Calculated properties

When substitutional tellurium on the boron site (TeB) in triclinic As4BGa3 in No. 1 (1 in 4) is calculated with r²SCAN+D4, the total spin magnetic moment of the cell is 1 μ_B and the maximum local spin moment is 0.238 μ_B.